Computed values

When Hf$_2$NbRh$_6$Zn$_3$ (No. 71) (-2.25% axial strain in the [010] direction) is calculated with DFT (PBEsol), the lowest optical-branch frequency at the BZ center (negative for an imaginary mode) is 65.14 cm^-1.
We ran r2SCAN meta-GGA on ilmenite-type zinc metastannate (No. 148) (+3.6% axial strain in the [0001] direction) and found that its lowest optical-branch frequency at the BZ center (negative for an imaginary mode) is 107.7 cm^-1.
When K$_2$BaS$_2$ (No. 139) is calculated with PET-OMat-S (machine-learned potential), the lowest optical-branch frequency at the BZ center (negative for an imaginary mode) is -54.62 cm^-1.
When EuAg$_3$Ga (No. 107) is calculated with r2SCAN meta-GGA, the lowest optical-branch frequency at the BZ center (negative for an imaginary mode) is 72.07 cm^-1.
When EuP2O4I (P4/mmm) is calculated with HSE06 hybrid DFT, the lowest optical-branch frequency at the BZ center (negative for an imaginary mode) is -520.8 cm^-1.
When ordered In$_{0.5}$Al$_{0.5}$P (No. 156) (+1.5% equibiaxial strain in (0001)) is calculated with r2SCAN meta-GGA, the lowest optical-branch frequency at the BZ center (negative for an imaginary mode) is 82.46 cm^-1, the lattice thermal conductivity (κ$_{xx}$ + κ$_{yy}$ + κ$_{zz}$)/3 at 300 K is 40.49 W/m-K, the phonon thermal conductivity κ$_{ph}$ in the plane normal to c at 300 K is 46.02 W/m-K, the c-axis κ$_{lat}$ at 300 K is 29.42 W/m-K and the κ$_l$,avg (300 K, no isotope scattering) is 40.63 W/m-K.
When In4Ga3P3As4 (R3m) (-3% uniaxial strain along [0001]) is calculated with r2SCAN meta-GGA, the lowest optical-branch frequency at the BZ center (negative for an imaginary mode) is 30.57 cm^-1.
When ordered IrIn$_{0.5}$Ga$_{0.5}$ (No. 123) is calculated with HSE06 hybrid DFT, the lowest optical-branch frequency at the BZ center (negative for an imaginary mode) is 68.80 cm^-1.
When MoSeTe (No. 6) is calculated with r²SCAN+D3(BJ), the lowest optical-branch frequency at the BZ center (negative for an imaginary mode) is 92.30 cm^-1.
When LuNi$_2$Si$_2$ (No. 139) is calculated with HSE06 hybrid DFT, the lowest optical-branch frequency at the BZ center (negative for an imaginary mode) is 139.3 cm^-1.
When FeIr$_3$ (No. 139) is calculated with r2SCAN meta-GGA, the lowest optical-branch frequency at the BZ center (negative for an imaginary mode) is 131.6 cm^-1.
We ran rVV10 on PdSnSe4 (C2/m) and found that its lowest optical-branch frequency at the BZ center (negative for an imaginary mode) is 74.15 cm^-1.
When ScInS2 (P63/mmc) (-3% biaxial strain in the (0001) plane) is calculated with r2SCAN meta-GGA, the lowest optical-branch frequency at the BZ center (negative for an imaginary mode) is 29.98 cm^-1.
We ran SevenNet-0+D3(BJ) (machine-learned potential) on NaSbOCl$_4$ (No. 12) and found that its lowest optical-branch frequency at the BZ center (negative for an imaginary mode) is -62.65 cm^-1.
When Ga$_4$BAs$_5$ (No. 82) is calculated with GFN1-xTB (tight binding), the lowest optical-branch frequency at the BZ center (negative for an imaginary mode) is 73.29 cm^-1.
We ran PET-OMat-S (machine-learned potential) on BaMnGe (No. 129) and found that its lowest optical-branch frequency at the BZ center (negative for an imaginary mode) is 52.27 cm^-1.